DFT results

[rVV10] Pt₃SeS₅ (No. 146): ΔH_f = -0.45 eV per atom
[rVV10] CoC₂N₂SeS (No. 8) (remark: doubtful): ΔH_f = 0.15 eV per atom
[vdW-DF2] LaCu₄Pd (No. 216) (remark: doubtful: it includes the strain energy of another functional's geometry): ΔH_f = -0.26 eV per atom
[PBEsol] ordered BaSe₀.₇₅Te₀.₂₅ (No. 47): ΔH_f = -1.99 eV per atom